- alpha-aluminium oxide [R-3c], pair made of a Ca-for-Al substitution and the Cu interstitial (Ca(Al)–Cu(i)), charge -1, spin 1/2, about C3 symmetry, nucleus: Cu with 6 O at 2.10 to 2.24 Å and 1 Al at 2.14 Å, part of the defect, 2.14 Å from the atom with the most spin: HSE06 (remark: transition-metal guests' couplings missed their lab check; this charge is never the stable one; much of the isotropic part may be the PAW potential's error; the orbital term is left out, and may be large) principal ⁶³Cu hyperfine value (smallest in size) 1888 MHz, principal ⁶³Cu hyperfine value (middle in size) 1888 MHz, principal ⁶³Cu hyperfine value (largest in size) 2143 MHz, core-polarization part of the isotropic ⁶³Cu hyperfine coupling 2.89 MHz
- monoclinic hafnium dioxide [P2_1/c], pair made of a Sr-for-Hf substitution and the Cu interstitial (Sr(Hf)–Cu(i)), charge +2, spin 1/2, about C1 symmetry, nucleus: Cu with 4 O at 1.81 to 1.83 Å and 2 Hf at 2.58 to 2.59 Å, part of the defect, 3.7 Å from the atom with the most spin: HSE06 (remark: transition-metal guests' couplings missed their lab check) principal ⁶³Cu hyperfine value (smallest in size) 0.01 MHz, principal ⁶³Cu hyperfine value (middle in size) -0.37 MHz, principal ⁶³Cu hyperfine value (largest in size) -1.01 MHz, core-polarization part of the isotropic ⁶³Cu hyperfine coupling 0.12 MHz